{"formula": "La4Mn3ZnSi4B12", "sg": "C222", "xc": "r2SCAN", "net magnetization [μB/atom]": 0.00}
{"formula": "Al3C", "sg": "P-3m1", "xc": "r2SCAN", "net magnetization [μB/atom]": 0.00}
{"formula": "V2MoO8", "sg": "P-1", "xc": "r2SCAN+rVV10", "net magnetization [μB/atom]": 0.00}
{"formula": "CaLaYPo4", "sg": "Cm", "xc": "r2SCAN+rVV10", "net magnetization [μB/atom]": 0.00}
{"formula": "aluminium orthophosphate (AlPO4)", "sg": "P42/m", "xc": "r2SCAN+rVV10", "net magnetization [μB/atom]": 0.00}
{"formula": "Ru2SiO7", "sg": "C2221", "xc": "r2SCAN+rVV10", "net magnetization [μB/atom]": 0.00}
{"formula": "Ti2RuO6", "sg": "Pmn21", "xc": "r2SCAN", "net magnetization [μB/atom]": 0.00}
{"formula": "Cu2Se3", "sg": "P63/mmc", "xc": "r2SCAN+rVV10", "net magnetization [μB/atom]": 0.00}